DFT results

compound & system & functional & remark & result \\
\hline
zinc blende AlN co-doped with 4.17% Mg and 2.08% Ta on the cation sites & cell and ions relaxed to zero stress, single Al$_{45}$Mg$_2$TaN$_{48}$ SQS cell & PBEsol & not checked against measurements & unit-cell dimension a 4.400 angstrom \\
hydroxylated monoclinic HfO2(-111), with 2.3 terminal OH and 2.3 bridging OH per nm² & adsorbed product of the step O-HfBr3* + H2O → O-HfBr2(OH)* + HBr (earlier: HfBr4 binds at O-H and loses Br as HBr), coverage 0.76 per nm² & r2SCAN on r2SCAN+rVV10 geometries & the product may have lower forms & adsorption-induced vacuum level shift ΔE$_{vac}$ (relative to the surface without adsorbate) 0.08 eV \\
vapor-phase elimination of atomic Cl from SnCl(NH$_2$) to give Sn(NH$_2$) & - & PBE0-D3(BJ)//ωB97X-D3(BJ) & not checked against measurements & bond dissociation energy at 0 K 4.09 eV \\
sinoite (Si$_2$ON$_2$) & silicon-site phosphorus (PSi) & DD-RSH-CAM & the host's gap may be too wide; this method missed its lab check & E(+1/-1) - E$_{VBM}$ 5.79 eV; E$_{CBM}$ - E(+1/-1) 2.32 eV \\
N$_2$(ads) on clean Ir(111) & molecular adsorbate, areal density 0.98 nm⁻² & r2SCAN+rVV10 & - & net atoms-in-molecules (Bader) charge on the adsorbate -0.16 e; adsorbate-induced work-function shift, Δφ -0.10 eV \\
self-trapped holes (a peroxide at charge +2) in amorphous In-Ga-Zn oxide (In:Ga:Zn = 1:3:2) & on atoms within a few Å of an O site at the top of the valence band, originally bonded to Ga at 1.82 Å, Zn at 1.91 Å, Zn at 2.07 Å & HISS & a learned potential made the glass; not checked against measurements, and a related check on crystals missed; a single hole may be bound too weakly; one site in one model & E$_{CBM}$ - E(+2/+1) 2.02 eV; E$_{CBM}$ - E(+1/0) 3.04 eV; E(+2/+1) - E$_{VBM}$ 1.82 eV; E(+1/0) - E$_{VBM}$ 0.81 eV \\
H_i defect in amorphous Ga-Zn oxide, cation ratio Ga:Zn = 1:5 & averaged across samples & HSE06 (relaxed in HSE06) + transition-state theory with r2SCAN prefactors & a learned potential made the glass; the activation energy is too high, to judge by measurements & common logarithm of the defect's effective diffusion coefficient in cm² s⁻¹, 100 °C, E$_F$ = E$_C$, trapping at charge -1 included -18.0; common logarithm of the defect's effective diffusion coefficient in cm² s⁻¹, 200 °C, E$_F$ = E$_C$, trapping at charge -1 included -14.4; common logarithm of the defect's effective diffusion coefficient in cm² s⁻¹, 300 °C, E$_F$ = E$_C$, trapping at charge -1 included -12.1; common logarithm of the defect's effective diffusion coefficient in cm² s⁻¹, 400 °C, E$_F$ = E$_C$, trapping at charge -1 included -10.5 \\
vapor-phase elimination of atomic F from SiHF$_2$Br to give SiHFBr & - & ωB97M-V//ωB97X-D3(BJ) & not checked against measurements & bond dissociation energy at 0 K 6.77 eV \\
monoclinic (P21/c) HfO2 with Sn on 6.25% of the cation sites & clamped to the polar phase's (001) plane at -2% biaxial strain, in its own lowest orientation, one quasi-random Hf30Sn2O64 cell & r2SCAN+rVV10 & not checked against measurements & orientationally averaged static dielectric constant, clamped cell 16.5; strain-clamped static relative permittivity normal to the film, longest cell axis out of plane and unique twofold axis in plane 14.4; orientationally averaged ε$_∞$ 4.60; smallest principal static relative permittivity, strain-clamped 13.9; intermediate principal component of the static permittivity tensor (clamped) 17.3; greatest principal value of the static relative permittivity tensor at zero strain change 18.3 \\
amorphous indium-gallium oxide (2:1 In:Ga) & O atom (bonded to 2 In and 1 Ga at 1.90 to 2.17 Å), melt-quench model no. 2, without defects & HSE06 on r2SCAN geometries & such values missed their lab check; a learned potential made the glass & nuclear quadrupole coupling constant C_Q of ¹⁷O 2.30 MHz \\
two-atom system of uncharged Zr and Rh in free space & lowest state found, impact parameter b = 0, vs. E$_{cm}$ & scalar-relativistic Hartree-Fock & not checked against measurements & minimum internuclear distance at a collision energy of 1 eV 1.978 angstrom; minimum internuclear distance at a collision energy of 3 eV 1.757 angstrom; minimum internuclear distance at a collision energy of 10 eV 1.562 angstrom; minimum internuclear distance at a collision energy of 30 eV 1.359 angstrom; minimum internuclear distance at a collision energy of 100 eV 1.123 angstrom; minimum internuclear distance at a collision energy of 300 eV 0.907 angstrom \\
atomic N adsorbed on 4H-SiC(0001), with one OH on each top Si atom & coverage 1.02 per nm² & r2SCAN+rVV10 & not checked against measurements; an idealized termination; at best metastable, as a reacted form is lower in r2SCAN+rVV10 & energy of adsorption, negative when adsorption is favorable -0.08 eV; adsorption energy using one-half the total energy of free N$_2$ as the zero 4.71 eV \\